- cubic Cu (copper) (space group #225), brittle cleavage along a (111) sheet of Bi solutes occupying Cu lattice sites, Bi coverage 4.52 atoms nm⁻² or 1 per 4 primitive 1×1 cells, no net cell charge, cleavage through a 2.06 Å interlayer gap: RPBE on rescaled r2SCAN geometries (remark: not checked against measurements; the guests by themselves already part the crystal) W_sep(with Bi) − W_sep(pure) per Bi atom for rigid cleavage -2.41 eV, peak cohesive stress in unrelaxed cleavage, approximated by the stress at r2SCAN's peak-stress opening 4.57 GPa, relative shift of the maximum traction from the pure-crystal value, estimated at the opening of maximum traction in r2SCAN -73.6 %